Simulation summary

1. NaAg<sub>2</sub>TlCl<sub>6</sub> (sodium silver thallium chloride) (R3, no. 146): WC (remark: without LO-TO splitting) highest zone-center phonon frequency 228 cm-1
2. Rb<sub>5</sub>Na<sub>3</sub>S<sub>4</sub> (rubidium sodium sulfide) (Pm, no. 6): r²SCAN (remark: without LO-TO splitting) highest zone-center phonon frequency 226 cm-1
3. SrSnO<sub>3</sub> (strontium tin oxide) (Cmcm, no. 63): SevenNet-0 (machine-learned potential) (remark: without LO-TO splitting) highest zone-center phonon frequency 593 cm-1
4. Zr<sub>3</sub>SiO<sub>8</sub> (I-42m, no. 121): PBEsol (remark: without LO-TO splitting) highest zone-center phonon frequency 826 cm-1
5. ScNiCu intermetallic (Cmcm, no. 63): PET-OMat-S (machine-learned potential) (remark: without LO-TO splitting) highest zone-center phonon frequency 248 cm-1
6. TiCo2Ga (Fm-3m), +3% biaxial strain in the (001) plane: PBEsol (remark: without LO-TO splitting) highest zone-center phonon frequency 288 cm-1
7. Hf<sub>2</sub>Si<sub>2</sub>SeS (P4mm, no. 99), on the lattice of Hf2Ge2SeS: N12 (remark: without LO-TO splitting) highest zone-center phonon frequency 331 cm-1
8. Cd2Zn3Te5 (R3m): r²SCAN (remark: without LO-TO splitting) highest zone-center phonon frequency 192 cm-1
9. W2Ti2S7Se (P3m1): GFN1-xTB (tight binding) (remark: doubtful: it relaxed to a cell whose proportions differ from the given one's by over 8%; without LO-TO splitting) highest zone-center phonon frequency 438 cm-1
10. tetragonal rutile SnO<sub>2</sub>, -4.5% uniaxial strain along [110]: r²SCAN (remark: without LO-TO splitting) highest zone-center phonon frequency 829 cm-1; vs experiment: unstrained SnO2 (rutile, P42/mnm): highest zone-centre phonon = 776 cm⁻¹ (B2g Raman)
11. Cs<sub>2</sub>Al<sub>2</sub>As<sub>2</sub>S (C2/m, no. 12): r²SCAN (remark: without LO-TO splitting) highest zone-center phonon frequency 403 cm-1
12. BeZn<sub>2</sub>SeTe<sub>2</sub> (P6<sub>3</sub>mc, no. 186), on the lattice of BeZn2STe2: r²SCAN (remark: without LO-TO splitting) highest zone-center phonon frequency 539 cm-1
13. W<sub>3</sub>MoS<sub>5</sub>Se<sub>3</sub> (P3m1, no. 156): r2SCAN+D3(BJ) (remark: without LO-TO splitting) highest zone-center phonon frequency 467 cm-1
14. In<sub>5</sub>N<sub>2</sub>AsSb<sub>2</sub> (Cm, no. 8): r²SCAN (remark: without LO-TO splitting) highest zone-center phonon frequency 515 cm-1
15. SnPtS<sub>2</sub>Te<sub>2</sub> (P2/m, no. 10), -3.6% uniaxial strain along [100]: HSE06+D3(BJ) (remark: without LO-TO splitting) highest zone-center phonon frequency 322 cm-1
16. Sr5ZnO6 (C2/m): r2SCAN+D3(BJ)-ATM (remark: without LO-TO splitting) highest zone-center phonon frequency 463 cm-1
17. CrMo<sub>3</sub>Ru<sub>2</sub> intermetallic (R-3m, no. 166), +2.4% biaxial strain in the (11-20) plane: MACE-MPA-0 (machine-learned potential) (remark: without LO-TO splitting) highest zone-center phonon frequency 219 cm-1
18. Nb<sub>4</sub>Cr intermetallic (I4/m, no. 87): PBEsol (remark: without LO-TO splitting) highest zone-center phonon frequency 239 cm-1
19. Ti<sub>3</sub>Cu<sub>4</sub> intermetallic (I4/mmm, no. 139), -1% uniaxial strain along [001]: PBEsol (remark: without LO-TO splitting) highest zone-center phonon frequency 324 cm-1
20. CaIr2SiPb (I4mm): HSE06 (remark: without LO-TO splitting) highest zone-center phonon frequency 392 cm-1
21. In<sub>4</sub>BiSb<sub>2</sub>Se (I-42m, no. 121), +2% biaxial strain in the (100) plane, other dimensions held: PET-OMAD-S (machine-learned potential) (remark: without LO-TO splitting) highest zone-center phonon frequency 166 cm-1
22. Sc<sub>2</sub>Co<sub>3</sub>Ga intermetallic (R-3m, no. 166), -1% uniaxial strain along [1-100]: PBEsol (remark: without LO-TO splitting) highest zone-center phonon frequency 352 cm-1
23. Sr<sub>5</sub>CaAg<sub>4</sub>Zn<sub>2</sub> intermetallic (C2/m, no. 12), at 8 GPa: PBEsol (remark: without LO-TO splitting) highest zone-center phonon frequency 207 cm-1
24. Rb<sub>2</sub>KAu<sub>3</sub>Bi<sub>2</sub> intermetallic (R-3m, no. 166), at 2 GPa: HSE06 (remark: without LO-TO splitting) highest zone-center phonon frequency 164 cm-1